Simulation summary

amorphous SiO2 with a surface OH density of 4.1 nm⁻², etch step (*O)3SiF + ClF3(g) → (*O)2SiF2 + *OClF2 (ClF3 breaking the Si-O back bond), at the silicon atom that originally has one 1.59 Å Si-F bond and 1.60, 1.61 and 1.63 Å Si-O bonds, losing the 1.63 Å bond, 1.45 nm² per cell by r²SCAN+rVV10 (remark: one patch of a glass that a learned potential made; one site of one small amorphous model; the reference surface relaxed to a lower form; the surface is metastable, as it has a lower form; charges from the smooth valence density) → Σq_Bader (gas-derived atoms, products adsorbed) -0.53 e